Calculated properties

| crystal | system | functional | remark | energy of adsorption before reaction, with negative values for bound states [eV] | reaction energy from separated reactants to product [eV] |
|---|---|---|---|---|---|
| Ge(110) surface with all other surface sites capped by H | reaction AlCl3(g) → AlCl2* + Cl* (dissociative adsorption) at two bonded surface atoms (bare Ge and bare Ge), in-plane supercell area 1.36 nm² | rev-vdW-DF2//r²SCAN+rVV10 | not checked against measurements | -1.26 | -1.02 |